Computed values

compound & case & method & remark & optical dielectric constant along the a axis & ε∞ along b & cc component of the high-frequency dielectric tensor ε∞ \\
\hline
anatase-type TiO2 & -1% biaxially strained (101) film, C2/m structure, axes as in the parent anatase cell & DFT-LDA & the same calculation in PBEsol on the r2SCAN+rVV10 structure missed its lab check & 6.80 & 6.99 & 6.25 \\
(Sc, F) co-doped rutile TiO2 with 1 Sc replacing Ti and 1 F replacing O in 16 formula units & most stable of the configurations tested, unstressed, monoclinic Cm, axes as in ideal rutile with a ≤ b & DFT-LDA & the same calculation in PBEsol on the r2SCAN+rVV10 structure missed its lab check & 6.97 & 6.97 & 8.31 \\
Ruddlesden-Popper Sr3Hf2O7 & (001) film at +2% biaxial strain, space group Cmc21, the ideal Ruddlesden-Popper cell's axes a ≤ b & DFT (PBEsol) & the same calculation in PBEsol on the r2SCAN+rVV10 structure missed its lab check & 4.21 & 4.21 & 4.16 \\
perovskite SrTiO3:Al,Ta (1 Al_Ti + 1 Ta_Ti per 8 f.u.) & most stable configuration found, stress-free, Pm symmetry, pseudocubic setting (a ≤ b ≤ c) & PBEsol on r²SCAN+rVV10 geometries & this method missed its lab check & 5.71 & 5.71 & 5.86 \\
periodic stack of TiO2 and SnO2 (100) layers sharing one rutile lattice & fully relaxed P2/m cell, 5/1 cation-plane repeat, ideal rutile coordinate system & DFT-LDA & the same calculation in PBEsol on the r2SCAN+rVV10 structure missed its lab check; the rutile cell can't hold a distortion that may lower it & 6.60 & 6.80 & 8.04 \\
rutile TiO2 with 2 Ga for Ti and 1 O vacancy in 12 formula units & lowest arrangement found, stress-free, space group Pmm2, the ideal rutile cell's axes a ≤ b & PBEsol on r²SCAN+rVV10 geometries & this method missed its lab check & 6.37 & 6.37 & 7.62 \\
yttrium- and chlorine-doped TiO2 anatase (1 Y in place of titanium and 1 Cl in place of oxygen in 16 formula units) & lowest-energy configuration found, zero stress, space group Pm, axes of the ideal anatase cell with a ≤ b & DFT-LDA & the same calculation in PBEsol on the r2SCAN+rVV10 structure missed its lab check; its symmetry isn't settled; one mode may be slightly unstable & 6.56 & 6.50 & 6.09 \\
perovskite cell of 8 SrTiO3 units with 6 of its titanium atoms replaced by tin & one SQS supercell relaxed to zero stress, P21 symmetry, pseudocubic a ≤ b ≤ c & DFT-LDA & the same calculation in PBEsol on the r2SCAN+rVV10 structure missed its lab check & 4.63 & 4.59 & 4.65 \\
Ruddlesden-Popper-type Sr3Zr2O7 & (001) film at -2% biaxial strain, space group Cmc21, the ideal Ruddlesden-Popper cell's axes a ≤ b & DFT (PBEsol) & the same calculation in PBEsol on the r2SCAN+rVV10 structure missed its lab check & 4.41 & 4.41 & 4.36 \\
perovskite cell of 8 SrTiO3 units with 4 of its strontium atoms replaced by barium & one quasi-random cell, (001) film at -2% biaxial strain, space group P42mc, pseudocubic axes a ≤ b & DFT-LDA & the same calculation in PBEsol on the r2SCAN+rVV10 structure missed its lab check; for one orientation of the dopants & 6.33 & 6.33 & 5.61 \\
rutile cell of 8 TiO2 formula units in which hafnium replaces 1 of the titanium atoms & stress-free, space group C2/m, the ideal rutile cell's axes a ≤ b & PBEsol on r²SCAN+rVV10 geometries & this method missed its lab check & 6.80 & 6.80 & 8.11 \\
perovskite SrHfO3:Sc,Nb (1 Sc_Hf + 1 Nb_Hf per 8 f.u.) & lowest-energy configuration found, zero stress, space group P-1, pseudocubic axes with a ≤ b ≤ c & DFT (PBEsol) & the same calculation in PBEsol on the r2SCAN+rVV10 structure missed its lab check & 4.56 & 4.59 & 4.60 \\